Computed values

Within r2SCAN, C substituting for Ge (site 3 of 3) in CaGe2O5 (P-1) (1 in 8) (remark: doubtful: the cell isn't fully relaxed) is found to have a calculated largest Eg near the Fermi energy of 3.507 eV and a calculated ε(lowest unoccupied) − ε(highest occupied) of 3.507 eV.

Within PET-OMat-S (machine-learned potential), In3Se2S2 (010) (C2/m) (5.8 Å thick film) is found to have a surface energy per unit area of 0.35 J m⁻².

Al2S2Te (I4_1md) was studied in MS0, where its formation energy equals -1.01 eV/atom.

In6N3PAs2 (10-10) (P31m) (17.3 Å thick film) was studied in r2SCAN, where its surface energy per unit area equals 0.12 J m⁻².